Simulation summary

We ran DFT (r2SCAN) on an O atom (bonded to 1 In and 2 Zn; 3.54 Å from the defect) at interstitial H (charge -1; as a hydroxyl; nearest metals Zn at 2.5 Å, Ga at 2.6 Å, Zn at 2.6 Å, Ga at 2.8 Å and In at 2.8 Å) in melt-quenched amorphous InGaZnO4 (quench rate 270 K/ps) (remark: not checked against measurements; a learned potential made the glass; it may ionize in a larger cell; metals trap two of the electrons, and in HSE06 such forms are almost never as stable as charge +1; without the cell's charged background, about 0.2 eV higher per unit of positive charge; with the core hole its sign may differ) and found that its initial-state O 1s binding-energy shift (relative to its element's mean in the defect-free film) is -0.42 eV and its initial-state O 1s binding-energy shift (relative to the same atom without the defect) is 0.11 eV.